Li3H3As2 (Pm) by r²SCAN → E_form -0.3 eV atom⁻¹
ordered Ga2SnTe0.5S0.5 (I-4) by r²SCAN → E_form -0.2 eV atom⁻¹
SrPtP (P-6m2) by PET-OMAD-S (machine-learned potential) → E_form -1.1 eV atom⁻¹
CsTiO6I (P312) by GGA-PBEsol → E_form -1.6 eV atom⁻¹